Calculated properties

GaVC2 (space group P1), Ge_Ga (site 5 of 5), 1 in every 10 substituted | PET-OMat-S (machine-learned potential) | energy of substitution: -0.53 eV
(11-20)-oriented Pb4S3Se surface (space group R-3m), d_slab = 4.2 Å | DFT-PBEsol | theoretical band gap: 1.69 eV
(010)-oriented Ta2CSe surface (space group Imm2), d_slab = 6.4 Å | DFT (LDA) | DOS within ~0.2 eV of EF: 0.346 states/eV per atom
TiVI6 (space group P-31m), C_i (q = 0), 24-atom simulation cell | PBE+D3(BJ) | DOS within ~0.4 eV of EF: 0.555 states/eV per atom | electron spin polarization in an energy window around EF: 58.17 % | total magnetic moment per cell: 6.6 μ_B | highest spin magnetic moment among all atomic sites: 2.218 μ_B
rock salt BaO | DFT-r2SCAN | ΔHf: -2.73 eV atom⁻¹; vs measured: formation enthalpy = -556.7 kJ/mol
YB2C2 (space group P4/mbm), Sc substituting for Y, 1 in 8 | DFT-r2SCAN | lattice constant a: 5.328 Å | cell parameter along the c axis: 3.548 Å | average distance from the impurity site to the 16 nearest atoms: 2.671 Å | relative variation of the volume per atom: -1.240 %
InGa2AlO6 (space group Cm) | DFT (LDA) (remark: doubtful: it includes the strain energy of another functional's geometry) | ΔHf: -2.30 eV atom⁻¹
MgCu2TiO4 (space group C2/m) | DFT-PBE | bulk modulus B: 130 GPa
GeSi5N8 (space group I-4), Ga_Si (site 1 of 2), 1 in every 10 substituted | PBE+D3(BJ) | theoretical maximum gap around the Fermi energy: 3.243 eV | theoretical energy of the lowest unoccupied state relative to the highest occupied state: 0.000 eV
MgCd2ZnS4 (space group P3m1) | DFT-HSE06 | theoretical band gap: 2.69 eV
CdI2-type FeBr2 | DFT (LDA) | DOS within ~0.2 eV of EF: 1.004 states/eV per atom | avg. Fermi velocity vF: 1.109 10⁵ m/s | electron spin polarization in an energy window around EF: -100 % | highest spin magnetic moment among all atomic sites: 3.439 μ_B; vs measured: ordered moment = 4.4 μB (hexagonal, for Fe, neutron diffraction)
(110)-oriented HfPdBi surface (space group I4mm), d_slab = 11.9 Å | DFT-PBEsol | theoretical band gap: 0.00 eV
TaWMoS6 (space group Cm), W_S (q = 0) (site 5 of 6), 27-atom simulation cell | optB88-vdW | DOS within ~0.4 eV of EF: 0.203 states/eV per atom
monoclinic LaTaO4 (space group P21/c), neutral O vacancy (site 3 of 4), 24-atom cell | DFT-PBE | theoretical maximum gap around the Fermi energy: 2.567 eV | theoretical energy of the lowest unoccupied state relative to the highest occupied state: 0.271 eV
(010)-oriented NbW2Mo surface (space group Cmm2), d_slab = 6.7 Å | DFT-r2SCAN | DOS within ~0.2 eV of EF: 0.898 states/eV per atom
Cd2ZnS3 (space group P3m1) | DFT-PBE | atomic volume: 23.9 Å3/atom